* clean (100)-oriented TiN surface, trichloro(propyl)silane adsorbed, surface cell area 1.16 nm²: r2SCAN+rVV10 shortest distance from the molecule's Si to the surface's N 1.72 Å, shortest distance from the molecule's Cl to the surface's Ti 2.50 Å, maximum Si-Cl bond strain in the molecule on adsorption 17 %, Bader charge of the adsorbate -0.04 e
* a-Si3N4 slab terminated by NH2 (4.3 nm⁻²) and NH (4.3 nm⁻²), SiH3Cl adsorbed, surface cell area 1.16 nm²: r2SCAN+rVV10 (remark: one patch of a glass that a learned potential made; the slab has a lower form) shortest distance from the molecule's Si to the surface's N 2.11 Å, shortest distance from the molecule's Cl to the surface's H 2.45 Å, maximum Si-Cl bond strain in the molecule on adsorption 9 %, Bader charge of the adsorbate -0.05 e